Simulation summary

wurtzite aluminum nitride in P6<sub>3</sub>mc, S-S pair (S<sub>N</sub>–S<sub>N</sub>), charge -1, spin 1/2, about Cs symmetry, nucleus: Al with 4 N at 1.89 to 1.91 Å, 2.64 Å from the atom with the most spin, mean of 2 alike
functional: PBEsol on HSE06 geometries
aluminum-27 nuclear quadrupole coupling eQV_zz/h: 1.27 MHz
net spin within the atom's Voronoi cell: 0.097 electrons